* Ba2Pd4Bi3As in I4mm: r2SCAN (remark: doubtful: the cell and its end members may not have kept one structure) ΔE_mix vs. P4/mmm BaPd2As2 and P4/mmm BaPd2Bi2 17.99 meV per atom